| Crystal | System | Theory | Remark | Result |
|---|---|---|---|---|
| reaction [WO$_2$F$_2$(OH)(H$_2$O)]⁻(aq) ⇌ [WO$_2$F$_2$(OH)$_2$]²⁻(aq) + H⁺(aq) | - | LC-ωPBE-D3(BJ)/SMD//B3LYP-D4 with no outer waters and a literature proton hydration energy | the same calculation in ωB97M-V/SMD missed its lab check; the method's mean absolute error on like measurements is 4.1 log units | dissociation constant (pKa, 25 °C) 11.2 |
| free-standing TiO$_2$(001) (α-PbO$_2$-type parent phase, Pbcn, No. 60, thickness of 2 cation layers) | Miller indices referred to a 4.5 × 5.5 × 4.9 Å cell, clean surface | r²SCAN+rVV10 | not checked against measurements; the film left that phase as it relaxed, and what it became depends on the search | separation of cation layers 1 and 2 (layer 1 outermost, mean of the two faces) 2.259 Å |
| the gas-phase dissociative ionization e⁻ + RuMeCl → RuMe + Cl⁺ + 2 e⁻ | - | PBE0-D3(BJ)//ωB97X-D3(BJ) | not checked against measurements; a ground state's spin is unsure | thermodynamic threshold (T = 0 K) 16.67 eV |
| reaction Ta(CO)* → Ta* + CO* on N-terminated ε-TaN(10-11) | - | rev-vdW-DF2 | this method missed its lab check | transition-state energy relative to the adsorbed reactant 1.11 eV |